{"formula": "NbOsSb", "sg": "F-43m", "xc": "PBE0-1/3", "theoretical largest gap near EF [eV]": 2.130, "theoretical E_LUMO − E_HOMO [eV]": 2.130}